Compound  Functional  Remark  Result
2D heterostructure GaSe/W0.5Mo0.5Se2  r2SCAN+rVV10 with HSE06 band edges  -  conduction band lineup (GaSe measured from W0.5Mo0.5Se2) 0.314 eV
a-HfSiO4 covered by crystalline W3Mo, with 7 O/nm² at the interface  r2SCAN with HSE06 band edges  a learned potential made the glass; doubtful  p-type SBH 3.808 eV
Pd5In3/AlN(0001) Schottky contact  r2SCAN with HSE06 band edges  this method failed its lab check  n-type SBH 2.61 eV; p-type SBH 3.00 eV
I-42d ZnSnAs2(110) on P-4m2 InGaP2(100) [zincblende (110)]  HSE06  not checked against measurements  valence band lineup (ZnSnAs2 measured from InGaP2) 0.47 eV; conduction band lineup (ZnSnAs2 measured from InGaP2) -0.67 eV
Pbcn W2C(101) on Fm-3m HfO2(111)  r2SCAN+rVV10 with HSE06 band edges  this method failed a lab check: a barrier's change between two metals on one substrate  n-type SBH 1.74 eV; p-type SBH 3.69 eV
IrGe on CdTe(001)  r2SCAN  -  interface energy E_int 0.88 J/m2
Zr2Se(010) deposited on KN3(100)  r2SCAN+rVV10  this method failed a lab check: work of separation  work of separation W_sep 1.49 J/m2
Ba(110) on Ta2C(01−11) (anti-CdI2 structure)  r2SCAN+rVV10  -  work of separation W_sep 1.67 J/m2; work of adhesion (limited to the metal's work of cohesion) 0.80 J/m2; wetting angle 0 deg; metal–substrate distance 2.79 Å
trigonal La2O3(0001) deposited on WN(10-10)  r2SCAN+rVV10  this method missed its lab check  out-of-plane static permittivity of the film's bulk crystal 24.9; bulk high-frequency dielectric constant of the film material along the film normal 4.42
TiSi(210) deposited on SrP(10-10)  r2SCAN+rVV10  this method failed a lab check: work of separation  work of separation W_sep 1.58 J/m2
ScS(100) deposited on ZrSe2(0001)  r2SCAN+rVV10  this method failed a lab check: work of separation  work of separation W_sep 0.78 J/m2
1L Bi2Se3 on a VN(100) electrode  r2SCAN+rVV10  -  unrelaxed interfacial cleavage energy 0.545 J/m2; interlayer spacing at the contact 2.976 Å; contact work function 3.789 eV; VL shift on addition of the two-dimensional layer 0.773 eV